DFT (PBEsol) predicts that Ca4Se5Y [I4/mmm] has a mean atomic volume of 24.6 Å³/atom. hybrid DFT (HSE06) predicts that a neutral Zr vacancy in C2Hf4N3Zr [I4mm] (50-atom cell) has a N(E) within ~0.4 eV of EF of 0.196 states/eV per atom. DFT (LDA) predicts that Ge incorporated on the In sublattice (site 2 of 6) in As7Ga2In6Sb [Cm] (1 in 18) has a computed energy gap between occupied and unoccupied states of 0.000 eV. DFT (PBEsol) gives a neutral Np-on-Na antisite defect in Na4NpO5 [I4/m] (30-atom cell) (remark: doubtful) a max. atomic spin moment ms of 2.321 μ_B. DFT (r2SCAN) gives CoFe8 (100) [I4/mmm] (8.4 Å film) a N(E) within ~0.2 eV of EF of 0.710 states/eV per atom, an electron spin polarization in an energy window around EF of -63.89 % and a max. atomic spin moment ms of 3.261 μ_B. DFT (PBEsol) gives Pb substituting for Al (site 6 of 6) in Al6P3As2Sb [Pm] (1 in 12) (remark: doubtful) a total spin moment ms of the cell of 0.333 μ_B and a max. atomic spin moment ms of 0.036 μ_B. optB88-vdW predicts that a neutral Zn-on-vanadium antisite defect in CuVZn6 [P4/mmm] (32-atom cell) has a N(E) within ~0.4 eV of EF of 0.382 states/eV per atom, an electron spin polarization in an energy window around EF of 10.83 %, a total spin moment ms of the cell of 2.559 μ_B and a max. atomic spin moment ms of 1.257 μ_B. hybrid DFT (HSE06) predicts that Ti incorporated on the Ta sublattice (14-fold site) in Mo4Ta3W2 [P-3m1] (1 in 12) has a N(E) within ~0.4 eV of EF of 0.449 states/eV per atom. WC predicts that the (110) surface of HgSnBi2 [Fm-3m] (13.5 Å film) has a work function of 4.12 eV. hybrid DFT (HSE06) predicts that AlB2-type B2U (11-20) (10.7 Å film) has a N(E) within ~0.2 eV of EF of 0.507 states/eV per atom. DFT (r2SCAN) predicts that Fe3Pt [P63/mmc] has a lattice parameter along the a axis of 5.223 Å, a length of lattice vector c of 8.884 Å, a density of 11.48 g/cm³, a mean nearest-neighbour distance of 2.608 Å and a minimum distance between any two atoms of 2.602 Å. PET-OMat-S (machine-learned potential) gives Ca8Cu3Ni [Pm] a GH of 11.98 GPa, a Young's modulus (Voigt–Reuss–Hill average) of 31.09 GPa, a highest Γ-point phonon frequency of the simulation cell of 191.6 cm-1, an energy relative to the composition-weighted average of Ca2Ni and Ca2Cu in their Pnma forms of -0.335 meV per atom, a Poisson's ratio (Voigt–Reuss–Hill average) of 0.298 and a polycrystalline longitudinal sound velocity of 3.957 km s⁻¹. DFT (PBEsol) gives Si incorporated on the Sn sublattice (site 2 of 3) in ordered Sn0.6Ge0.4 [F222] (1 in 18) a N(E) within ~0.4 eV of EF of 0.094 states/eV per atom. AM05 predicts that neutral H in an interstitial position in Br6HgRbSc [P312] (27-atom cell) has a computed maximum gap around the Fermi energy of 1.615 eV and a computed energy gap between occupied and unoccupied states of 0.000 eV. DFT (r2SCAN) predicts that Ga incorporated on the Zn sublattice in O3SiZn [R3m] (1 in 7) has a lattice parameter along the a axis of 3.115 Å, a length of lattice vector c of 16.64 Å, an average of the 6 shortest interatomic distances from the doping site of 1.995 Å and a relative change in mean atomic volume of -0.750 %. DFT (r2SCAN) predicts that Mo2Nb2TaW [C2/m] has a density of 12.29 g/cm³, a mean nearest-neighbour distance of 2.764 Å, a lattice parameter along the a axis of 5.607 Å, a lattice constant b of 9.017 Å, a length of lattice vector c of 8.387 Å and an angle between the a and c axes of the conventional cell of 108.9 deg.